Simulation summary

LaIr₂SnAs (lanthanum iridium tin arsenide) (P4/nmm) was studied in r2SCAN meta-GGA, where its electric field gradient (EFG) V_zz at arsenic nuclei equals -4.88 ×10²¹ V/m², its As-site field-gradient asymmetry parameter equals 0.00, its unsigned quadrupole coupling constant (QCC) of As equals 36.7 MHz and its frequency of the uppermost As NQR line equals 18.4 MHz.
the Ti-Zn compound Ti₃Zn₄ (R3̄) was studied in r2SCAN meta-GGA, where its Ti 3d electron count per atom (filled states) equals 3.3, its occupied Ti 3d band center relative to the Fermi level equals -1.43 eV, its Zn 3d electron count per atom (filled states) equals 9.9 and its occupied Zn 3d band center relative to the Fermi level equals -7.43 eV.
Ba5Gd8Zn4O21 (I4/m) was studied in r2SCAN meta-GGA, where its heat of formation equals -3.08 eV per atom.
Li2Mg3Si2 (R3m) was studied in HSE06 hybrid DFT, where its calculated band gap E_g equals 0.38 eV.
C₉H₁₁CuNO₃ (P1̄) was studied in r²SCAN+rVV10, where its hole mass along an axis tilted 10° from [101] equals 46 m_e.
Within r²SCAN+rVV10, C₄H₆O₇Sr (P2₁) is found to have a DOS effective mass m_d* of the conduction band of 7.2 m_e, a conduction band effective density of states N_c at 300 K of 4.8e+20 per cm³, an energy distance from the lowest conduction band to the next of 0.03 eV, a hole effective mass m_p* of 3.8 m_e, a hole DOS effective mass of 6.3 m_e and a 300 K effective density of valence-band states N_V of 4e+20 per cm³.
Within r²SCAN+U shifted to the HSE06 gap, Li₃Cr₄O₈ (lithium chromium oxide) (R3̄m) is found to have a refractive index perpendicular to the c axis at 589 nm of 3.38 and a n (E ∥ c, λ = 589 nm) of 2.12.
HgO₆TeV (C2/c) was studied in HSE06 hybrid DFT, where its calculated direct gap E_g^dir equals 2.96 eV and its bandgap calculated with spin–orbit coupling (SOC) equals 2.90 eV.
K₃Ac₃US₈ (potassium actinium uranium sulfide) (R3̄m) was studied in r²SCAN+rVV10, where its calculated band gap E_g equals 0.96 eV.
Within r2SCAN meta-GGA, the Pd-Au compound PdAu (C2/m) is found to have a partial DOS of Pd 4d states at E_F per eV and Pd atom of 0.76 and a partial DOS of Au 5d states at E_F per eV and Au atom of 0.14.
Rb3CeTb2S6 (C2/m) was studied in r²SCAN+rVV10, where its distance between the nearest terbium and sulfur atoms equals 2.78 Å, its distance between the nearest cerium and sulfur atoms equals 2.86 Å and its distance between the nearest rubidium and sulfur atoms equals 3.28 Å.
FrHg₅Cl₁₁ (francium mercury chloride) (C2/m) was studied in r²SCAN+rVV10, where its heat of formation equals -1.04 eV per atom.
Within r2SCAN meta-GGA, V3Cr2Ni (P4/mmm) (remark: metallic, and in good metals electrons carry most of the heat) is found to have a bulk-to-shear modulus ratio of 2.13, a v_l of 5.89 km/s, a shear wave velocity of 3.16 km/s, a mean sound velocity v_m of 3.53 km/s, a Debye temperature of 453 K and a minimum phonon thermal conductivity of 1.3 W/mK.
the V-W-Ru compound V₅W₄Ru (P4/mmm) was studied in r2SCAN meta-GGA, where its average Bader volume per V atom equals 10.0 Å^3, its average Bader volume per W atom equals 18.5 Å^3 and its average Bader volume per Ru atom equals 18.3 Å^3.
Within r2SCAN meta-GGA, Y2Rh2Zn (Immm) is found to have a reflectance at a wavelength of 450 nm of 47 %, a reflectance at a wavelength of 550 nm of 45 %, a reflectance at a wavelength of 633 nm of 49 % and a reflectance at a wavelength of 650 nm of 50 %.
Mn₃VS₆ (manganese vanadium sulfide) (R3) was studied in r2SCAN meta-GGA, where its bulk modulus B equals 90 GPa.